Computed values

compound  functional  work of separation per unit area [J/m^2]  shortest nearest-neighbour distance across the interface [Å]  interface dipole barrier [eV]
P-3m1 MgAl2C2(0001) on Pm-3m SrZrO3(100)  r2SCAN+rVV10  1.81  1.87  1.19
trigonal PtS2(0001) on top of hexagonal MoTe2(0001)  r2SCAN+rVV10  0.355  3.64  0.386